Computed values

* cubic BAs (F-43m), Zr diffusing interstitially, path: the lowest for long-range travel, charge 0: hybrid DFT (HSE06) (remark: not checked against measurements) lowest principal value of the migration dipole tensor, P_saddle − ⟨P_ground⟩ with the ground state averaged over its orientations (positive when it dilates the lattice) -2.9 eV, intermediate principal value of the saddle-point elastic dipole tensor relative to the orientation-averaged ground state (positive = expansive) 4.5 eV, max. principal value of the migration dipole tensor, transition state minus orientational average of the ground state (> 0 for expansion) 21.3 eV
* cubic TaC, diffusion of the Ni_Ta-Va_Ta complex, path: the lowest for long-range travel: DFT-PBEsol (remark: a rival form or path lies close; not checked against measurements) lowest principal value of the migration dipole tensor, P_saddle − ⟨P_ground⟩ with the ground state averaged over its orientations (positive when it dilates the lattice) 4.2 eV, intermediate principal value of the saddle-point elastic dipole tensor relative to the orientation-averaged ground state (positive = expansive) 12.5 eV, max. principal value of the migration dipole tensor, transition state minus orientational average of the ground state (> 0 for expansion) 27.0 eV
* α-BeO, Hf diffusing interstitially, path: the lowest for long-range travel within one plane, charge +4: DFT (r2SCAN) (remark: a rival form or path lies close; not checked against measurements) lowest principal value of the migration dipole tensor, P_saddle − ⟨P_ground⟩ with the ground state averaged over its orientations (positive when it dilates the lattice) -16.7 eV, intermediate principal value of the saddle-point elastic dipole tensor relative to the orientation-averaged ground state (positive = expansive) 0.8 eV, max. principal value of the migration dipole tensor, transition state minus orientational average of the ground state (> 0 for expansion) 21.8 eV
* cubic Y2O3 (Ia-3), Be migration by the vacancy mechanism, path: the lowest for long-range travel, on Y's site, paired with a vacancy of Y, charge -4: DFT-PBEsol (remark: the pair may not be bound; a rival form or path lies close; not checked against measurements) lowest principal value of the migration dipole tensor, P_saddle − ⟨P_ground⟩ with the ground state averaged over its orientations (positive when it dilates the lattice) -4.3 eV, intermediate principal value of the saddle-point elastic dipole tensor relative to the orientation-averaged ground state (positive = expansive) 1.1 eV, max. principal value of the migration dipole tensor, transition state minus orientational average of the ground state (> 0 for expansion) 10.0 eV
* HfSiO4 (I41/amd), Au migration by the interstitial mechanism, path: the lowest for long-range travel along one line, charge -1: DFT (r2SCAN) (remark: a rival form or path lies close; not checked against measurements) lowest principal value of the migration dipole tensor, P_saddle − ⟨P_ground⟩ with the ground state averaged over its orientations (positive when it dilates the lattice) -4.2 eV, intermediate principal value of the saddle-point elastic dipole tensor relative to the orientation-averaged ground state (positive = expansive) 0.0 eV, max. principal value of the migration dipole tensor, transition state minus orientational average of the ground state (> 0 for expansion) 6.2 eV
* rutile GeO2 (P42/mnm), Au diffusing interstitially, path: the lowest for long-range travel along one line, charge +3: DFT-PBEsol (remark: not checked against measurements) lowest principal value of the migration dipole tensor, P_saddle − ⟨P_ground⟩ with the ground state averaged over its orientations (positive when it dilates the lattice) -24.1 eV, intermediate principal value of the saddle-point elastic dipole tensor relative to the orientation-averaged ground state (positive = expansive) 8.2 eV, max. principal value of the migration dipole tensor, transition state minus orientational average of the ground state (> 0 for expansion) 8.2 eV
* cuprite Cu2O, K diffusing interstitially, path: the lowest for long-range travel, charge +1: DFT (r2SCAN) (remark: a rival form or path lies close; not checked against measurements) lowest principal value of the migration dipole tensor, P_saddle − ⟨P_ground⟩ with the ground state averaged over its orientations (positive when it dilates the lattice) -12.4 eV, intermediate principal value of the saddle-point elastic dipole tensor relative to the orientation-averaged ground state (positive = expansive) -12.1 eV, max. principal value of the migration dipole tensor, transition state minus orientational average of the ground state (> 0 for expansion) -4.4 eV
* CaF2 (Fm-3m), Ti migration by the vacancy mechanism, path: the lowest for long-range travel, on Ca's site, paired with a vacancy of Ca, charge 0: DFT (r2SCAN) (remark: a rival form or path lies close; not checked against measurements) lowest principal value of the migration dipole tensor, P_saddle − ⟨P_ground⟩ with the ground state averaged over its orientations (positive when it dilates the lattice) -3.9 eV, intermediate principal value of the saddle-point elastic dipole tensor relative to the orientation-averaged ground state (positive = expansive) 4.3 eV, max. principal value of the migration dipole tensor, transition state minus orientational average of the ground state (> 0 for expansion) 11.9 eV
* Au, diffusion of the Ga_Au-Va_Au complex, path: the lowest for long-range travel: DFT-PBEsol (remark: a rival form or path lies close; this method missed its lab check) lowest principal value of the migration dipole tensor, P_saddle − ⟨P_ground⟩ with the ground state averaged over its orientations (positive when it dilates the lattice) 0.5 eV, intermediate principal value of the saddle-point elastic dipole tensor relative to the orientation-averaged ground state (positive = expansive) 1.0 eV, max. principal value of the migration dipole tensor, transition state minus orientational average of the ground state (> 0 for expansion) 5.5 eV
* zinc-blende ZnS (F-43m), Ag migration by the interstitial mechanism, path: the lowest for long-range travel, charge +1: DFT (r2SCAN) (remark: a rival form or path lies close; an unconfirmed saddle; not checked against measurements) lowest principal value of the migration dipole tensor, P_saddle − ⟨P_ground⟩ with the ground state averaged over its orientations (positive when it dilates the lattice) -1.1 eV, intermediate principal value of the saddle-point elastic dipole tensor relative to the orientation-averaged ground state (positive = expansive) 3.4 eV, max. principal value of the migration dipole tensor, transition state minus orientational average of the ground state (> 0 for expansion) 3.4 eV
* GaAs, Ca diffusing interstitially, path: the lowest for long-range travel, charge +2: hybrid DFT (HSE06) (remark: the same calculation in r2SCAN missed its lab check) lowest principal value of the migration dipole tensor, P_saddle − ⟨P_ground⟩ with the ground state averaged over its orientations (positive when it dilates the lattice) -5.9 eV, intermediate principal value of the saddle-point elastic dipole tensor relative to the orientation-averaged ground state (positive = expansive) 7.9 eV, max. principal value of the migration dipole tensor, transition state minus orientational average of the ground state (> 0 for expansion) 7.9 eV
* GaP, diffusion of the Sn_Ga-Va_Ga complex, path: the lowest for long-range travel, charge -2: hybrid DFT (HSE06) (remark: a rival form or path lies close; not checked against measurements) lowest principal value of the migration dipole tensor, P_saddle − ⟨P_ground⟩ with the ground state averaged over its orientations (positive when it dilates the lattice) -4.2 eV, intermediate principal value of the saddle-point elastic dipole tensor relative to the orientation-averaged ground state (positive = expansive) 0.0 eV, max. principal value of the migration dipole tensor, transition state minus orientational average of the ground state (> 0 for expansion) 5.5 eV
* MgO, Co diffusing interstitially, path: the lowest for long-range travel, charge +1: DFT-PBEsol (remark: a rival form or path lies close; the supercell may bias an open shell's anisotropy; not checked against measurements) lowest principal value of the migration dipole tensor, P_saddle − ⟨P_ground⟩ with the ground state averaged over its orientations (positive when it dilates the lattice) -12.0 eV, intermediate principal value of the saddle-point elastic dipole tensor relative to the orientation-averaged ground state (positive = expansive) 2.1 eV, max. principal value of the migration dipole tensor, transition state minus orientational average of the ground state (> 0 for expansion) 11.4 eV
* rock-salt ZrN, diffusion of the Ge_Zr-Va_Zr complex, path: the lowest for long-range travel: DFT-PBEsol (remark: a rival form or path lies close; not checked against measurements) lowest principal value of the migration dipole tensor, P_saddle − ⟨P_ground⟩ with the ground state averaged over its orientations (positive when it dilates the lattice) 4.5 eV, intermediate principal value of the saddle-point elastic dipole tensor relative to the orientation-averaged ground state (positive = expansive) 8.1 eV, max. principal value of the migration dipole tensor, transition state minus orientational average of the ground state (> 0 for expansion) 23.4 eV
* Si2N2O (Cmc21), Be migration by the interstitial mechanism, path: the lowest for long-range travel along one line, charge +2: DFT (r2SCAN) (remark: a rival form or path lies close; not checked against measurements) lowest principal value of the migration dipole tensor, P_saddle − ⟨P_ground⟩ with the ground state averaged over its orientations (positive when it dilates the lattice) -24.0 eV, intermediate principal value of the saddle-point elastic dipole tensor relative to the orientation-averaged ground state (positive = expansive) -16.1 eV, max. principal value of the migration dipole tensor, transition state minus orientational average of the ground state (> 0 for expansion) -8.0 eV
* zinc-blende CdTe (F-43m), O migration by the interstitial mechanism, path: the lowest for long-range travel, charge 0: hybrid DFT (HSE06) (remark: a rival form or path lies close; not checked against measurements) lowest principal value of the migration dipole tensor, P_saddle − ⟨P_ground⟩ with the ground state averaged over its orientations (positive when it dilates the lattice) -2.8 eV, intermediate principal value of the saddle-point elastic dipole tensor relative to the orientation-averaged ground state (positive = expansive) -1.2 eV, max. principal value of the migration dipole tensor, transition state minus orientational average of the ground state (> 0 for expansion) 0.6 eV
* Ag, diffusion of the Pt_Ag-Va_Ag complex, path: the lowest for long-range travel: RPBE (remark: a rival form or path lies close; the same calculation in PBEsol missed its lab check) lowest principal value of the migration dipole tensor, P_saddle − ⟨P_ground⟩ with the ground state averaged over its orientations (positive when it dilates the lattice) -0.5 eV, intermediate principal value of the saddle-point elastic dipole tensor relative to the orientation-averaged ground state (positive = expansive) 0.7 eV, max. principal value of the migration dipole tensor, transition state minus orientational average of the ground state (> 0 for expansion) 5.8 eV
* InP, Ga diffusing interstitially, path: the lowest for long-range travel, charge +1: DFT-PBEsol (remark: the same calculation in r2SCAN missed its lab check) lowest principal value of the migration dipole tensor, P_saddle − ⟨P_ground⟩ with the ground state averaged over its orientations (positive when it dilates the lattice) -5.7 eV, intermediate principal value of the saddle-point elastic dipole tensor relative to the orientation-averaged ground state (positive = expansive) 4.2 eV, max. principal value of the migration dipole tensor, transition state minus orientational average of the ground state (> 0 for expansion) 4.2 eV
* 3C-SiC, Ta diffusing interstitially, path: the lowest for long-range travel, charge +4: DFT-PBEsol (remark: not checked against measurements) lowest principal value of the migration dipole tensor, P_saddle − ⟨P_ground⟩ with the ground state averaged over its orientations (positive when it dilates the lattice) -4.1 eV, intermediate principal value of the saddle-point elastic dipole tensor relative to the orientation-averaged ground state (positive = expansive) 3.1 eV, max. principal value of the migration dipole tensor, transition state minus orientational average of the ground state (> 0 for expansion) 7.0 eV
* rhombohedral LaAlO3, Ru diffusing interstitially, path: the lowest for long-range travel, charge +1: DFT-PBEsol (remark: rough, as the host's stress is far from linear; a rival form or path lies close; the supercell may bias an open shell's anisotropy; an unconfirmed saddle; depends on the cell's size; not checked against measurements) lowest principal value of the migration dipole tensor, P_saddle − ⟨P_ground⟩ with the ground state averaged over its orientations (positive when it dilates the lattice) -8.6 eV, intermediate principal value of the saddle-point elastic dipole tensor relative to the orientation-averaged ground state (positive = expansive) 7.8 eV, max. principal value of the migration dipole tensor, transition state minus orientational average of the ground state (> 0 for expansion) 16.4 eV
* theta-Al2O3, diffusion of the Be_Al-Va_Al complex, path: the lowest for long-range travel along one line, charge -4: DFT-PBEsol (remark: the pair may not be bound; a rival form or path lies close; not checked against measurements) lowest principal value of the migration dipole tensor, P_saddle − ⟨P_ground⟩ with the ground state averaged over its orientations (positive when it dilates the lattice) -3.7 eV, intermediate principal value of the saddle-point elastic dipole tensor relative to the orientation-averaged ground state (positive = expansive) -2.0 eV, max. principal value of the migration dipole tensor, transition state minus orientational average of the ground state (> 0 for expansion) 22.3 eV
* m-ZrO2, Sb diffusing interstitially, path: the lowest for long-range travel within one plane, charge -1: hybrid DFT (HSE06) (remark: a rival form or path lies close; not checked against measurements) lowest principal value of the migration dipole tensor, P_saddle − ⟨P_ground⟩ with the ground state averaged over its orientations (positive when it dilates the lattice) 2.6 eV, intermediate principal value of the saddle-point elastic dipole tensor relative to the orientation-averaged ground state (positive = expansive) 16.3 eV, max. principal value of the migration dipole tensor, transition state minus orientational average of the ground state (> 0 for expansion) 20.3 eV